{"formula": "As1 Bi2 S2", "sg": "C2/m, No. 12", "xc": "r2SCAN", "electron effective mass for density of states calculations [m0]": 0.82, "m*_DOS,h [m0]": 0.32, "average effective mass of holes with the r²SCAN functional [m0]": 0.31, "closest approach in energy of the next band to the lowest conduction band in the vicinity of the CBM [eV]": 0.07, "smallest principal value of the conduction-band effective mass tensor [m0]": 0.09, "maximum directional electron effective mass [m0]": 0.95}
{"formula": "Pb15Zr16WO48", "sg": "P1", "xc": "r2SCAN", "average volume per atom [Å^3/atom]": 14}
{"formula": "LiYI4", "sg": "P2/m", "case": "(101) surface", "xc": "r²SCAN+D4", "surface energy σ [J m⁻²]": 0.1}
{"formula": "ordered Hg₀.₂₅Zn₀.₇₅S", "sg": "P-43m, No. 215", "xc": "derived from a search for surface states (r²SCAN+rVV10)", "fraction of the bulk semilocal band gap retained at the surface [%]": 94}
{"formula": "(120)-oriented B3 Br1 O10 Pb6 surface", "sg": "Pbcm, No. 57", "xc": "r²SCAN+rVV10", "surface energy σ [J m⁻²]": 0.5}
{"formula": "(011)-oriented Ga20 La11 Lu1 O48 surface", "sg": "F222, No. 22", "xc": "r2SCAN", "surface energy σ [J m⁻²]": 1.2}
{"formula": "(103)-oriented Mg1 Ni2 O3 surface", "sg": "Immm, No. 71", "xc": "r²SCAN+U", "ionisation energy [eV]": 5.1}
{"formula": "Cu1 O8 P2 Sr2", "sg": "C2/m, No. 12", "xc": "r2SCAN", "average volume per atom [Å^3/atom]": 14}
{"formula": "Cd₃Pt(H₂PO₃)₈·4H₂O", "sg": "P1, No. 1", "xc": "r²SCAN+rVV10", "remark": "the magnetic order is undecided", "largest local moment [μB]": 1.32, "saturation magnetization [T]": 0.04, "FM stabilisation energy against the most favourable competing order [meV per magnetic atom]": 0.0}
{"formula": "La4 Mg1 O12 Ti3", "sg": "P-1, No. 2", "xc": "r2SCAN", "modulus of elasticity in shear [GPa]": 75, "E [GPa]": 195}
{"formula": "Ba2 O7 Ta2", "sg": "Cmcm, No. 63", "xc": "r2SCAN", "bulk elastic modulus [GPa]": 109}
{"formula": "Bi1 Ti7", "sg": "I4/mmm, No. 139", "xc": "r²SCAN+rVV10", "average volume per atom [Å^3/atom]": 18}
{"formula": "(010)-oriented Ga3 N20 O56 Rh1 surface", "sg": "P1, No. 1", "xc": "r²SCAN+rVV10", "remark": "perhaps lowered by a distortion", "surface energy σ [J m⁻²]": 0.2}
{"formula": "Cu1 Si64", "sg": "R-3m, No. 166", "xc": "r2SCAN", "theoretical density [g cm⁻³]": 2.38, "E_hull (compound itself excluded from the hull) [meV per atom]": 30, "cohesive energy per atom [eV/atom]": 4.63, "N(EF) [per eV per atom]": 0.10}
{"formula": "Cu4 Mg8 Y1", "sg": "I4/mmm, No. 139", "xc": "r²SCAN+rVV10", "formation energy [eV/atom]": -0.1}
{"formula": "Li5Cu2Si2", "sg": "P-3m1", "xc": "r2SCAN", "average volume per atom [Å^3/atom]": 13}